DFT results

KFr3Br4 (space group Cmmm), uniaxial strain ε = -3% along [010]
functional: HSE06
remark: doubtful
hole effective mass (harmonic mean over directions): 1.152 m_0